Computed values

amorphous InGaZnO4 of low density (5.53 g/cm³), O atom (bonded to 1 In, 1 Ga and 1 Zn; 3.06 Å from the defect) at an O vacancy (charge +2; the missing O was bonded to 1 In, 1 Ga and 1 Zn; nearest metals Ga at 1.8 Å, Zn at 1.8 Å, In at 2.2 Å, Zn at 2.8 Å and Zn at 3.3 Å) by r²SCAN (remark: such values missed their lab check; a learned potential made the glass) → ¹⁷O NMR quadrupolar coupling parameter C_Q 4.36 MHz, η_Q 0.47